hexagonal BN, +1% biaxial strain in the (0001) plane, other dimensions held | TPSS | calculated band gap E_g: 3.55 eV; vs lab value: unstrained BN (hexagonal (α-BN), P63/mmc): band gap = 6.0 eV (approximate)